Computed values

CrMn2Ni (Fm-3m, cubic), (110)-oriented surface, 6.0 Å thick by r2SCAN meta-GGA => total magnetic moment per atom 3.25 μB/atom